{"formula": "diamond cubic silicon", "case": "Zn(Si)–Te(Si), charge 0, atom: Si with 3 Si at 2.34 to 2.36 Å and 1 Te at 2.59 Å, 2.6 Å from the defect", "xc": "r2SCAN ΔSCF", "remark": "such values missed their lab check; one k-point can split like atoms by about 0.3 eV; the frozen core may make Si's shifts 10 to 20% too large", "Si 2p core-level binding energy shift from the defect-free crystal [eV]": 0.63, "initial-state contribution to the Si 2p core-level shift relative to the perfect crystal [eV]": 0.71, "final-state contribution to the Si 2p core-level shift relative to the perfect crystal [eV]": -0.08}
{"formula": "SiO2 on Si(110)", "case": "Si atom (bonded to 1 O at 1.66 Å and 3 Si at 2.35 to 2.39 Å; 5.2 Å from the defect's centre; 1.0 Å into the Si from the interface) at interstitial H (charge -1; 1.3 Å into the amorphous SiO2 from the interface) in a stack", "xc": "HSE06 ΔSCF", "remark": "atoms' shifts narrowly missed their lab check; one small model of the interface; the frozen core made Si's shifts 12% too large in test molecules", "Si 2p CLS vs. the same atom with the defect absent [eV]": -0.25}
{"formula": "SiO2/Si3N4", "case": "Si atom (bonded to 3 O at 1.63 to 1.65 Å and 1 Si at 2.43 Å; 1.4 Å from the defect's centre; 4.5 Å into the amorphous SiO2 from the interface) at an O vacancy (charge 0; 5.2 Å into the amorphous SiO2 from the interface) in a stack", "xc": "r2SCAN ΔSCF on HSE06 geometries", "remark": "atoms' shifts narrowly missed their lab check; one small model of the interface; the frozen core made Si's shifts 12% too large in test molecules; includes this model's interface dipole", "Si 2p core-electron binding energy shift (ΔCEBE), zeroed at the interior average of the amorphous Si3N4 film without the defect [eV]": 0.89}
{"formula": "SiO2 on (1-100) 4H-SiC", "case": "Si atom (bonded to 3 O at 1.59 to 1.91 Å and 1 C at 1.87 Å; 2.7 Å from the defect's centre; 0.7 Å into the amorphous SiO2 from the interface) at an O vacancy (charge +2; 0.3 Å into the amorphous SiO2 from the interface) in a stack", "xc": "r2SCAN ΔSCF on HSE06 geometries", "remark": "atoms' shifts narrowly missed their lab check; one small model of the interface; the frozen core made Si's shifts 12% too large in test molecules", "Si 2p CLS vs. the same atom with the defect absent [eV]": 1.82}
{"formula": "Si4O5N2 on Si(001)", "case": "Si atom (bonded to 1 N at 1.80 Å and 3 Si at 2.29 to 2.45 Å; 1.0 Å from the defect's centre; 1.3 Å into the amorphous Si4O5N2 from the interface) at an N vacancy (charge -1; 1.6 Å into the amorphous Si4O5N2 from the interface) in a stack", "xc": "HSE06 ΔSCF", "remark": "atoms' shifts narrowly missed their lab check; one small model of the interface; the frozen core made Si's shifts 12% too large in test molecules; includes this model's interface dipole; not converged with the cell's size", "Si 2p BE shift (zero at the mean line inside defect-free Si) [eV]": 0.42}
{"formula": "HfO2/SiO2/Si0.75Ge0.25(001) (channel strained to Si)", "case": "Si atom (bonded to 1 F at 1.63 Å, 1 O at 1.65 Å, 1 Si at 2.35 Å and 1 Ge at 2.43 Å; bonded to the added F; 0.3 Å into the Si0.75Ge0.25 from the Si0.75Ge0.25/SiO2 interface at the channel's upper face) at an O vacancy with added 2 F (charge 0; 0.2 Å into the Si0.75Ge0.25 from the Si0.75Ge0.25/SiO2 interface at the channel's upper face) in a stack", "xc": "PBEsol ΔSCF on HSE06 geometries", "remark": "atoms' shifts narrowly missed their lab check; one small model of the interface; the alloy is an ordered stand-in; the frozen core made Si's shifts 12% too large in test molecules", "Si 2p CLS vs. the mean BE in the defect-free Si0.75Ge0.25 interior [eV]": 2.00, "initial-state part of ΔEB(Si 2p) w.r.t. the mean EB of interior sites in Si0.75Ge0.25 with the defect absent [eV]": 1.42, "Si 2p core-level shift due to final-state screening, measured from the interior average of the Si0.75Ge0.25 with the defect absent [eV]": 0.58}
{"formula": "HfSiO4", "sg": "I41/amd", "case": "Ti on Hf's site next to interstitial H, charge +1, atom: Si with 4 O at 1.60 to 1.71 Å, 2.2 Å from the defect", "xc": "HSE06 ΔSCF on r2SCAN geometries", "remark": "such values missed their lab check; the frozen core may make Si's shifts 10 to 20% too large", "Si 2p core-level binding energy shift from the defect-free crystal [eV]": 0.85}
{"formula": "bilayer model 2 of a-SiO2 on top of a-InGaZnO4", "case": "Si atom (bonded to 4 O at 1.58 to 1.79 Å; 5.2 Å from the defect's centre; 4.5 Å into the amorphous SiO2 from the interface) at an O vacancy with added 2 H (charge +4; 0.2 Å into the amorphous SiO2 from the interface) in a stack", "xc": "PBEsol ΔSCF on HSE06 geometries", "remark": "atoms' shifts narrowly missed their lab check; one small model of the interface; atoms move off their sites; the passivant doesn't stay bonded at the defect; the frozen core made Si's shifts 12% too large in test molecules", "Si 2p core-electron binding energy shift (ΔCEBE), zeroed at the interior average of the amorphous SiO2 film without the defect [eV]": 2.12, "initial-state component of the Si 2p binding-energy shift, referenced to the average peak position inside the pristine a-SiO2 [eV]": 2.33, "Si 2p final-state shift, referenced to the mean peak position in the interior of the pristine amorphous SiO2 [eV]": -0.21}
{"formula": "o-phase Hf0.5Zr0.5O2(100) on an amorphous SiO2 layer", "case": "Si atom (bonded to 4 O at 1.60 to 1.63 Å; 2.9 Å from the defect's centre; 4.3 Å into the amorphous SiO2 from the interface) at an O vacancy (charge +2; 1.9 Å into the amorphous SiO2 from the interface) in a stack", "xc": "r2SCAN ΔSCF on HSE06 geometries", "remark": "atoms' shifts narrowly missed their lab check; one small model of the interface; the alloy is an ordered stand-in; includes a wider rearrangement of the stack; atoms move off their sites; the defect has rebonded away from its first site; the frozen core made Si's shifts 12% too large in test molecules", "Si 2p CLS vs. the same atom with the defect absent [eV]": 0.54}
{"formula": "4H-silicon carbide", "sg": "No. 186", "case": "Os(Si) defect, 4H polytype, charge 0, on the Si site with 4 C at 1.89 to 1.90 Å, atom: Si with 4 C at 1.86 to 1.89 Å, 3.1 Å from the defect", "xc": "PBEsol ΔSCF on r2SCAN geometries", "remark": "such values missed their lab check; the frozen core may make Si's shifts 10 to 20% too large", "silicon 2p core-electron binding energy minus its value at the same site in the defect-free lattice [eV]": -0.14, "Si 2p core-level binding energy shift relative to the average over Si sites in the perfect crystal [eV]": -0.16}
{"formula": "Si3N4 on Si(001)", "case": "Si atom (bonded to 4 N at 1.68 to 1.79 Å; 2.3 Å from the defect's centre; 1.0 Å into the amorphous Si3N4 from the interface) at interstitial H (charge +1; 0.4 Å into the Si from the interface) in a stack", "xc": "HSE06 ΔSCF", "remark": "atoms' shifts narrowly missed their lab check; one small model of the interface; the frozen core made Si's shifts 12% too large in test molecules; includes this model's interface dipole", "Si 2p BE shift (zero at the mean line inside defect-free Si) [eV]": 2.80}
{"formula": "Si3N4 on polar Al0.25Ga0.75N surfaces", "case": "Si atom (bonded to 3 N at 1.70 to 1.77 Å and 1 Se at 2.30 Å; bonded to the added Se; 2.1 Å into the amorphous Si3N4 from the interface at the metal face (0001) of Al0.25Ga0.75N) at an N dangling bond (backed by two Si and one Al) with Se in place of the N (charge +2; 1.4 Å into the amorphous Si3N4 from the interface at the metal face (0001) of Al0.25Ga0.75N) in a stack", "xc": "HSE06 ΔSCF", "remark": "atoms' shifts narrowly missed their lab check; one small model of the interface; includes a wider rearrangement of the stack; its carriers may lie in a trap of the stack's own; a bond of the stack has broken; the frozen core made Si's shifts 12% too large in test molecules", "Si 2p core-electron binding energy shift (ΔCEBE), zeroed at the interior average of the amorphous Si3N4 film without the defect [eV]": 0.49}
{"formula": "Hf0.5Zr0.5O2/SiO2 gate stack on Si(001)", "case": "Si atom (bonded to 1 O at 1.65 Å and 3 Si at 2.37 to 2.49 Å; 1.3 Å from the defect's centre; 0.4 Å into the Si from the Si/SiO2 interface at the channel's upper face) at an O vacancy (charge 0; 0.1 Å into the amorphous SiO2 from the Si/SiO2 interface at the channel's upper face) in a stack", "xc": "HSE06 ΔSCF", "remark": "atoms' shifts narrowly missed their lab check; one small model of the interface; the frozen core made Si's shifts 12% too large in test molecules", "Si 2p CLS vs. the same atom with the defect absent [eV]": -0.60}
{"formula": "Si(001) with an overlayer of HfO2", "case": "Si atom (bonded to 1 N at 1.83 Å and 3 Si at 2.34 to 2.47 Å; bonded to the added N; 1.7 Å into the Si from the interface) at a Si dangling bond (backed by three Si) with N in place of the Si (charge 0; 1.0 Å into the Si from the interface) in a stack", "xc": "HSE06 ΔSCF", "remark": "atoms' shifts narrowly missed their lab check; one small model of the interface; the frozen core made Si's shifts 12% too large in test molecules", "Si 2p BE shift (zero at the mean line inside defect-free Si) [eV]": 1.02}
{"formula": "pseudomorphic Si on Si0.75Ge0.25(001)", "case": "Si atom (bonded to 3 Si at 2.36 Å and 1 Ge at 2.40 Å; 4.1 Å from the defect's centre; 7.6 Å into the Si0.75Ge0.25 from the interface) at interstitial H (charge +1; 8.2 Å into the Si0.75Ge0.25 from the interface) in a stack", "xc": "HSE06 ΔSCF", "remark": "atoms' shifts narrowly missed their lab check; one small model of the interface; the frozen core made Si's shifts 12% too large in test molecules", "Si 2p CLS vs. the mean BE in the defect-free Si0.75Ge0.25 interior [eV]": 0.29}